Calculated properties

Al₃Fe₆Mn (space group P2₁/m); r2SCAN meta-GGA; largest site-resolved magnetic moment 3.26 μ_B; magnetic polarization J 1.65 T; magnitude of the spin polarization at the Fermi level 21 %; energetic preference for ferromagnetism over the lowest-lying alternative ordering 26 meV per magnetic atom
Mn₄Sb₂O₉ (space group Pbcn); r²SCAN+U; average volume per atom 12 Å³ per atom
Y3PON4 (space group I4/mcm); HSE06 hybrid DFT; calculated E_g^dir 2.88 eV; calculated SOC-corrected band gap 2.69 eV
SnGeO4 (space group P21/c), (011) surface; r2SCAN meta-GGA; surface energy σ 1.1 J/m²